DFT results

compound & symmetry & system & functional & remark & axial hyperfine parameter b of ⁹¹Zr (defined by A∥ = a + 2b) [MHz] \\
\hline
monoclinic ZrO2 & P21/c & Si on Zr's site next to Si on Zr's site, charge -1, spin 1/2, about C1 symmetry, nucleus: Zr with 7 O at 2.07 to 2.26 Å, 3.37 Å from the atom with the most spin & r²SCAN on HSE06 geometries & hardly checked against measurements for such a metal; this charge is never the stable one; the orbital term is left out, and may be large; the isotropic part lacks core polarization; in a test radical the isotropic part was over 25% off the all-electron value & -4.56 \\